PBEsol on HSE06 geometries predicts that the F(O)–Hf(Al) center in α-Al2O3 (R-3c) (charge +1, spin 1/2, about C1 symmetry, nucleus: Al with 5 O at 1.77 to 2.03 Å, 2.8 Å from the atom with the most spin) (remark: the sign means little, as η is near 1) has a quadrupole coupling eQVzz/h of ²⁷Al of 5.82 MHz.

hybrid DFT (HSE06) predicts that the Ge(Al)–Zr(Al) center in w-AlN (charge -1, spin 1/2, about Cs symmetry, nucleus: Al with 4 N at 1.85 to 1.90 Å, 3.34 Å from the atom with the most spin, mean of 2 alike) has a quadrupole coupling eQVzz/h of ²⁷Al of -2.38 MHz, a field-gradient asymmetry η of 0.74, a net spin on the atom (in its Voronoi cell) of 0.007 electrons, a net s spin on the atom (in its PAW sphere) of 0.002 electrons, a net p spin on the atom (in its PAW sphere) of 0.003 electrons and a net d spin on the atom (in its PAW sphere) of 0.001 electrons.

r²SCAN on HSE06 geometries predicts that the Al(Si)–Al(Si) center in sinoite (Si2N2O) (charge -1, spin 1/2, about C1 symmetry, nucleus: Al with 1 O at 1.70 Å and 3 N at 1.81 to 1.87 Å, part of the defect, 1.87 Å from the atom with the most spin) has a quadrupole coupling eQVzz/h of ²⁷Al of 6.04 MHz and a net spin on the atom (in its Voronoi cell) of -0.004 electrons.

r²SCAN on HSE06 geometries predicts that the Al(Ti)–Ga(Ti) center in rutile (TiO2) (charge -1, spin 1/2, about C1 symmetry, nucleus: Al with 6 O at 1.86 to 1.96 Å, part of the defect, 1.96 Å from the atom with the most spin) (remark: this charge is never the stable one) has a quadrupole coupling eQVzz/h of ²⁷Al of -3.02 MHz and a net spin on the atom (in its Voronoi cell) of -0.007 electrons.